Simulation summary

We ran DFT-r2SCAN on Gd2OSe2 (Pnma, No. 62) and found that its electrons per atom (filled shells, Gd 5d) is 1.5, its band centre from the valence band top (filled shells, Gd 5d) is -2.86 eV, its electrons per atom (filled shells, Gd 4f) is 7.1, its band centre from the valence band top (filled shells, Gd 4f) is -4.27 eV, its electrons per atom (filled shells, O 2p) is 4.8 and its band centre from the valence band top (filled shells, O 2p) is -3.39 eV.
We ran DFT-r2SCAN on La2AgSn (Fm-3m, No. 225) and found that its electrons per atom (filled shells, La 5d) is 2.2, its band centre from the Fermi level (filled shells, La 5d) is -1.94 eV, its electrons per atom (filled shells, La 4f) is 0.1, its band centre from the Fermi level (filled shells, La 4f) is -1.53 eV, its electrons per atom (filled shells, Ag 4d) is 9.8 and its band centre from the Fermi level (filled shells, Ag 4d) is -5.02 eV.
We ran DFT-r2SCAN on Ca8Mg2Pd (C2/m, No. 12) and found that its electrons per atom (filled shells, Pd 4d) is 9.7 and its band centre from the Fermi level (filled shells, Pd 4d) is -2.98 eV.
When C12H16O3S (P21) is calculated with r2SCAN+rVV10, the electrons per atom (filled shells, C 2p) is 2.9, the band centre from the valence band top (filled shells, C 2p) is -4.85 eV, the electrons per atom (filled shells, H 1s) is 0.7, the band centre from the valence band top (filled shells, H 1s) is -5.30 eV, the electrons per atom (filled shells, O 2p) is 4.6 and the band centre from the valence band top (filled shells, O 2p) is -3.34 eV.
We ran DFT-r2SCAN on Ca3Cu8Zn (R3m) and found that its electrons per atom (filled shells, Cu 3d) is 9.8, its band centre from the Fermi level (filled shells, Cu 3d) is -3.18 eV, its electrons per atom (filled shells, Zn 3d) is 10 and its band centre from the Fermi level (filled shells, Zn 3d) is -7.33 eV.
When Mg4Pt5Ga (P4/mmm, No. 123) is calculated with DFT-r2SCAN, the electrons per atom (filled shells, Pt 5d) is 9.3, the band centre from the Fermi level (filled shells, Pt 5d) is -3.54 eV, the electrons per atom (filled shells, Ga 4s) is 1.1, the band centre from the Fermi level (filled shells, Ga 4s) is -8.36 eV, the electrons per atom (filled shells, Ga 4p) is 2.4 and the band centre from the Fermi level (filled shells, Ga 4p) is -5.16 eV.
When Ba3Cu3Ga8 (Immm, No. 71) is calculated with DFT-r2SCAN, the electrons per atom (filled shells, Ga 4p) is 2.5 and the band centre from the Fermi level (filled shells, Ga 4p) is -3.14 eV.
When C5H8AgBrN2 (C2/m) is calculated with r2SCAN+rVV10, the electrons per atom (filled shells, H 1s) is 0.6, the band centre from the valence band top (filled shells, H 1s) is -6.41 eV, the electrons per atom (filled shells, Br 4p) is 5.6 and the band centre from the valence band top (filled shells, Br 4p) is -1.96 eV.
We ran r2SCAN+rVV10 on ZnBeTe2 (Pmn2_1, No. 31) and found that its electrons per atom (filled shells, Zn 3d) is 10, its band centre from the valence band top (filled shells, Zn 3d) is -7.12 eV, its electrons per atom (filled shells, Te 5s) is 1.6, its band centre from the valence band top (filled shells, Te 5s) is -11.43 eV, its electrons per atom (filled shells, Te 5p) is 4.6 and its band centre from the valence band top (filled shells, Te 5p) is -2.84 eV.
We ran DFT-r2SCAN on Sc2Cu5Zn12 (R-3m, No. 166) and found that its electrons per atom (filled shells, Sc 3d) is 2.2, its band centre from the Fermi level (filled shells, Sc 3d) is -1.62 eV, its electrons per atom (filled shells, Cu 3d) is 9.8, its band centre from the Fermi level (filled shells, Cu 3d) is -3.33 eV, its electrons per atom (filled shells, Zn 3d) is 10 and its band centre from the Fermi level (filled shells, Zn 3d) is -7.70 eV.
We ran DFT-r2SCAN on Na2RuO3 (C2/c, No. 15) and found that its electrons per atom (filled shells, Ru 4d) is 6.0, its band centre from the valence band top (filled shells, Ru 4d) is -3.56 eV, its electrons per atom (filled shells, O 2p) is 5.0 and its band centre from the valence band top (filled shells, O 2p) is -4.10 eV.
When In15GaBi4 (P4/mmm, No. 123) is calculated with r2SCAN+rVV10, the electrons per atom (filled shells, Ga 4p) is 1.7, the band centre from the Fermi level (filled shells, Ga 4p) is -3.65 eV, the electrons per atom (filled shells, Bi 6s) is 1.8, the band centre from the Fermi level (filled shells, Bi 6s) is -10.59 eV, the electrons per atom (filled shells, Bi 6p) is 3.0 and the band centre from the Fermi level (filled shells, Bi 6p) is -2.85 eV.
We ran DFT-r2SCAN on La2Co4GaAl (P-3m1, No. 164) and found that its electrons per atom (filled shells, La 5d) is 2.1, its band centre from the Fermi level (filled shells, La 5d) is -2.17 eV, its electrons per atom (filled shells, La 4f) is 0.2, its band centre from the Fermi level (filled shells, La 4f) is -1.73 eV, its electrons per atom (filled shells, Co 3d) is 7.8 and its band centre from the Fermi level (filled shells, Co 3d) is -2.54 eV.
When FrAmPo2 (R-3m, No. 166) is calculated with r2SCAN+rVV10, the electrons per atom (filled shells, Am 6d) is 1.8, the band centre from the Fermi level (filled shells, Am 6d) is -2.95 eV, the electrons per atom (filled shells, Am 5f) is 6.6, the band centre from the Fermi level (filled shells, Am 5f) is -0.64 eV, the electrons per atom (filled shells, Po 6p) is 4.6 and the band centre from the Fermi level (filled shells, Po 6p) is -1.56 eV.
We ran r2SCAN+rVV10 on Tl3LaSm2Te6 (C2/m, No. 12) and found that its electrons per atom (filled shells, Sm 5d) is 1.9, its electrons per atom (filled shells, Te 5s) is 1.7, its band centre from the valence band top (filled shells, Te 5s) is -10.95 eV, its electrons per atom (filled shells, Te 5p) is 4.5 and its band centre from the valence band top (filled shells, Te 5p) is -2.45 eV.
When Pa2FePt3Si4 (P-4m2, No. 115) is calculated with DFT-r2SCAN, the electrons per atom (filled shells, Pa 6d) is 3.2, the band centre from the Fermi level (filled shells, Pa 6d) is -3.35 eV, the electrons per atom (filled shells, Pa 5f) is 1.7, the band centre from the Fermi level (filled shells, Pa 5f) is -1.31 eV, the electrons per atom (filled shells, Fe 3d) is 6.9 and the band centre from the Fermi level (filled shells, Fe 3d) is -1.91 eV.
We ran r2SCAN+rVV10 on Ag2ZnSiTe4 (I-4, No. 82) and found that its electrons per atom (filled shells, Ag 4d) is 9.9, its band centre from the valence band top (filled shells, Ag 4d) is -3.93 eV, its electrons per atom (filled shells, Zn 3d) is 10, its band centre from the valence band top (filled shells, Zn 3d) is -7.21 eV, its electrons per atom (filled shells, Si 3p) is 2.5 and its electrons per atom (filled shells, Te 5s) is 1.8.
When PaU4O10 (I4/m, No. 87) is calculated with r2SCAN+U, the electrons per atom (filled shells, U 5f) is 2.8, the band centre from the Fermi level (filled shells, U 5f) is -1.95 eV, the electrons per atom (filled shells, O 2p) is 4.7 and the band centre from the Fermi level (filled shells, O 2p) is -5.45 eV.
We ran DFT-r2SCAN on TmCo2B2C (I4/mmm) and found that its electrons per atom (filled shells, Tm 5d) is 1.9, its band centre from the Fermi level (filled shells, Tm 5d) is -3.99 eV, its electrons per atom (filled shells, Co 3d) is 7.8, its band centre from the Fermi level (filled shells, Co 3d) is -2.14 eV, its electrons per atom (filled shells, B 2p) is 2.6 and its band centre from the Fermi level (filled shells, B 2p) is -4.49 eV.
When RaGeF6 (R-3) is calculated with DFT-r2SCAN, the electrons per atom (filled shells, Ge 4s) is 0.5, the band centre from the valence band top (filled shells, Ge 4s) is -6.31 eV, the electrons per atom (filled shells, Ge 4p) is 0.7, the band centre from the valence band top (filled shells, Ge 4p) is -3.55 eV, the electrons per atom (filled shells, F 2p) is 5.7 and the band centre from the valence band top (filled shells, F 2p) is -1.52 eV.
We ran DFT-r2SCAN on HfTiCN (R3m, No. 160) and found that its electrons per atom (filled shells, N 2p) is 4.2 and its band centre from the Fermi level (filled shells, N 2p) is -5.07 eV.
We ran r2SCAN+rVV10 on LaAc2ThBi4 (P2/m, No. 10) and found that its electrons per atom (filled shells, Th 6d) is 2.6, its electrons per atom (filled shells, Th 5f) is 0.5, its band centre from the Fermi level (filled shells, Th 5f) is -1.74 eV, its electrons per atom (filled shells, Bi 6s) is 1.6, its band centre from the Fermi level (filled shells, Bi 6s) is -10.88 eV and its electrons per atom (filled shells, Bi 6p) is 3.7.
We ran DFT-r2SCAN on LaCu2Ga2 (P4/nmm, No. 129) and found that its electrons per atom (filled shells, La 5d) is 2.2, its band centre from the Fermi level (filled shells, La 5d) is -2.31 eV, its electrons per atom (filled shells, La 4f) is 0.2, its band centre from the Fermi level (filled shells, La 4f) is -1.71 eV, its electrons per atom (filled shells, Cu 3d) is 9.7 and its band centre from the Fermi level (filled shells, Cu 3d) is -3.21 eV.
We ran r2SCAN+rVV10 on CsAgBiBr5 (C2/c) and found that its electrons per atom (filled shells, Bi 6p) is 2.0, its electrons per atom (filled shells, Br 4p) is 5.5 and its band centre from the valence band top (filled shells, Br 4p) is -1.81 eV.